DFT results

At the r2SCAN level, a neutral Cs monovacancy in monoclinic Cu2K3CsP2 (Pm, No. 6) (periodic cell with 32 atoms) shows an average outward relaxation of the first-neighbor shell around the defect of -0.152 angstrom and a largest host-atom relaxation distance of 0.768 angstrom.
According to r2SCAN, a neutral Ag-on-Pd antisite in L11 AgPd (periodic cell with 32 atoms) has an average outward relaxation of the first-neighbor shell around the defect of 0.015 angstrom and a largest host-atom relaxation distance of 0.015 angstrom.
At the r2SCAN level, a neutral Cd-on-I antisite (3-fold site) in triclinic CdSb6S8I4 (P-1, No. 2) (periodic cell with 38 atoms) shows an average outward relaxation of the first-neighbor shell around the defect of -0.179 angstrom and a largest host-atom relaxation distance of 0.533 angstrom.
According to r2SCAN, a neutral N monovacancy (5-fold site) in tetragonal Hf4N5 (I4/m, No. 87) (periodic cell with 36 atoms) has an average outward relaxation of the first-neighbor shell around the defect of 0.066 angstrom and a largest host-atom relaxation distance of 0.141 angstrom.